compound; symmetry; case; method; remark; result
BaIn3Bi; I4mm; -; PET-OMAD-S (machine-learned potential); without LO-TO splitting; top zone-centre optical mode 125 cm-1
ordered Ta7W0.5Mo0.5; No. 123; Va_Ta (q = 0) center (site 4 of 5), 32-atom cell, chemical potentials of the pure elements; r2SCAN; -; E_form 3.38 eV
Rh2B(0 0 1) surface; No. 58; slab thickness = 4.7 Å; r2SCAN; -; "mean nearest-neighbour (NN) spacing 2.062 Å; z_max − z_min of the slab's atomic positions 3.103 Å; min. internuclear distance 2.045 Å"
SrAg2GaGe; I4mm; Cu substituting for Ag, 1 in 10; r2SCAN; -; energy of substitution 0.06 eV